{"compound": "hydroxylated monoclinic ZrO2(-111), with 4.5 bridging OH per nm²", "system": "surface Zr atom (bonded to 6 O, and to O of the adsorbate; 1.7 Å below the adsorbate-free surface's top heavy atom; one of 2 alike) beside the adsorbed product of the step OH* + CF3COOH → O2CCF3* + H2O, coverage 0.75 per nm²", "method": "r²SCAN on r²SCAN+rVV10 geometries", "remark": "the product may have lower forms", "Bader effective charge of zirconium in the ground state [e]": 2.65, "QTAIM charge of Zr in the presence of the core hole, including the hole's charge [e]": 2.70, "range of initial-state Zr 3d5/2 core-level shifts among like atoms (max − min) [eV]": 0.19}